Simulation summary

PBE predicts that Os(0001) at +1% strain, 25 °C, 1000 Pa (remark: counted from water less hydrogen) has a ΔE_O of -0.13 eV.